Calculated properties

A Fe dopant on a Si site (Fe_{Si}) in Hf5Si3 (P63/mcm, hexagonal) (dopant: Fe, 8.33%) was studied in PBEsol+DMFT, where its largest paramagnetic-state d-shell local moment at long times equals 0.884 μB and its instantaneous d-shell moment (maximum over sites) equals 2.006 μB.

Within PBEsol+DMFT, Ni substituting for Si in ilmenite-type ZnSiO3 (R-3) (1 in 14) is found to have a largest paramagnetic-state d-shell local moment at long times of 0.054 μB and an instantaneous d-shell moment (maximum over sites) of 1.174 μB.

Si substituting for Al (next to 6 Al and 8 Cu) in CoCu3Al4 (P4/mmm) (1 in 16) was studied in PBEsol+DMFT, where its largest paramagnetic-state d-shell local moment at long times equals 0.242 μB and its instantaneous d-shell moment (maximum over sites) equals 1.298 μB.

Within PBEsol+DMFT, a Be dopant on a Pd site (Be_{Pd}) in L12 VPd3 (1/24 substitution) is found to have a largest paramagnetic-state d-shell local moment at long times of 2.093 μB and an instantaneous d-shell moment (maximum over sites) of 2.626 μB.

Within PBEsol+DMFT, a Cu dopant on a Fe site (Cu_{Fe}) (next to 8 Fe) in D03 Fe3Ge (dopant: Cu, 4.17%) is found to have a largest paramagnetic-state d-shell local moment at long times of 2.351 μB and an instantaneous d-shell moment (maximum over sites) of 2.606 μB.

Within PBEsol+DMFT, TiFeP (10-10) (P-62m, hexagonal) (10.2 Å thick film) is found to have a largest paramagnetic-state d-shell local moment at long times of 1.594 μB and an instantaneous d-shell moment (maximum over sites) of 2.206 μB.

A sheet of PbMn2Br6 (C2/m, monoclinic) (layer count 2) was studied in PBEsol+DMFT, where its largest paramagnetic-state d-shell local moment at long times equals 4.875 μB and its instantaneous d-shell moment (maximum over sites) equals 4.888 μB.

Y5NiSe4 (100) (I4/m, tetragonal) (8.9 Å thick film) was studied in PBEsol+DMFT, where its largest paramagnetic-state d-shell local moment at long times equals 0.047 μB, its instantaneous d-shell moment (maximum over sites) equals 1.007 μB and its quasi-particle mass in units of the bare band mass equals 1.022.

Mg2CuAs2O8 (001) (P-1, triclinic) (18.6 Å thick film) was studied in PBEsol+DMFT, where its largest paramagnetic-state d-shell local moment at long times equals 0.864 μB and its instantaneous d-shell moment (maximum over sites) equals 0.941 μB.

Within PBEsol+DMFT, a neutral Cr-on-S antisite defect (Cr_{S}) (next to 3 Cr and 1 Zn) in Cr4AgZnS8 (I-4m2, tetragonal) (28-atom supercell) is found to have a largest paramagnetic-state d-shell local moment at long times of 4.302 μB and an instantaneous d-shell moment (maximum over sites) of 4.390 μB.

Within PBEsol+DMFT, LuFe4Ge2 (P42/mnm) is found to have a largest paramagnetic-state d-shell local moment at long times of 0.795 μB, an instantaneous d-shell moment (maximum over sites) of 1.931 μB and a quasi-particle mass in units of the bare band mass of 2.086.

A neutral H vacancy (site 3 of 3) in MnC6N6H8O2 (C2/m) (46-atom cell) was studied in PBEsol+DMFT, where its largest paramagnetic-state d-shell local moment at long times equals 4.793 μB and its instantaneous d-shell moment (maximum over sites) equals 4.815 μB.

Ni substituting for V in HfV2H4 (I41/a) (12.5% Ni) was studied in PBEsol+DMFT, where its largest paramagnetic-state d-shell local moment at long times equals 0.428 μB and its instantaneous d-shell moment (maximum over sites) equals 1.921 μB.

A neutral Au-on-Sc antisite in ScVAu4 (P4/mmm) (24-atom cell) was studied in PBEsol+DMFT, where its largest paramagnetic-state d-shell local moment at long times equals 2.615 μB and its instantaneous d-shell moment (maximum over sites) equals 2.995 μB.

A F dopant on a Cl site (F_{Cl}) in Cu2Te2O5Cl2 (P-4, tetragonal) (1/8 substitution) was studied in PBEsol+DMFT (remark: not the ground state), where its largest paramagnetic-state d-shell local moment at long times equals 0.881 μB and its instantaneous d-shell moment (maximum over sites) equals 0.952 μB.

Within PBEsol+DMFT, a W dopant on a Ta site (W_{Ta}) in Ba3CoTa2O9 (P-3m1, trigonal) (1/4 substitution) is found to have a largest paramagnetic-state d-shell local moment at long times of 2.885 μB and an instantaneous d-shell moment (maximum over sites) of 2.918 μB.

Within PBEsol+DMFT, Bi substituting for Nb (site 5 of 5) in Nb5CrCN5 (Pm) (1 in 10) (remark: not the ground state) is found to have a largest paramagnetic-state d-shell local moment at long times of 3.318 μB and an instantaneous d-shell moment (maximum over sites) of 3.536 μB.

Ni4Zn (R-3m, rhombohedral) was studied in PBEsol+DMFT, where its largest paramagnetic-state d-shell local moment at long times equals 0.320 μB and its instantaneous d-shell moment (maximum over sites) equals 1.038 μB.

Within PBEsol+DMFT, LiVSi2O6 (C2/c, monoclinic) is found to have a largest paramagnetic-state d-shell local moment at long times of 1.968 μB and an instantaneous d-shell moment (maximum over sites) of 2.147 μB.

NiBiF5 (C2/c, monoclinic) was studied in PBEsol+DMFT (remark: not the ground state), where its largest paramagnetic-state d-shell local moment at long times equals 1.931 μB and its instantaneous d-shell moment (maximum over sites) equals 1.948 μB.

Within PBEsol+DMFT, a Ta dopant on a Co site (Ta_{Co}) in Co2B (I4/mcm, tetragonal) (1/16 substitution) is found to have a largest paramagnetic-state d-shell local moment at long times of 0.633 μB and an instantaneous d-shell moment (maximum over sites) of 1.555 μB.

A (10-10) film of Ca3MnGa3Ge2 (slab thickness of about 12 Å, surface indexed in the ordered cell) was studied in PBEsol+DMFT, where its largest paramagnetic-state d-shell local moment at long times equals 3.222 μB and its instantaneous d-shell moment (maximum over sites) equals 3.401 μB.

A Pd dopant on a Cu site (Pd_{Cu}) in Cu3AsS4 (P-43m, cubic) (dopant: Pd, 8.33%) was studied in PBEsol+DMFT, where its largest paramagnetic-state d-shell local moment at long times equals 0.260 μB and its instantaneous d-shell moment (maximum over sites) equals 0.827 μB.

Within PBEsol+DMFT, an As dopant on a Ti site (As_{Ti}) in cubic Laves phase TiCo2 (1/8 substitution) is found to have a largest paramagnetic-state d-shell local moment at long times of 0.328 μB and an instantaneous d-shell moment (maximum over sites) of 1.634 μB.